Calculations on an O atom (bonded to 1 In and 2 Ga; to 1 In, 1 Ga and 1 Zn without the defect; 2.53 Å from the defect) at an O vacancy holding one H (charge -1; as H on metal; the missing O was bonded to 1 In, 2 Ga and 1 Zn; nearest metals Zn at 1.8 Å, Ga at 2.2 Å, Ga at 2.4 Å, In at 2.5 Å and Ga at 2.9 Å) in amorphous form of InGaZnO4 with HSE06 on r2SCAN geometries (remark: such values missed their lab check; a learned potential made the glass; it may ionize in a larger cell; metals trap two of the electrons, and in HSE06 such forms are almost never as stable as charge +1; includes a lasting rearrangement of the glass) yield a ¹⁷O quadrupole coupling constant (C_Q) of 4.07 MHz.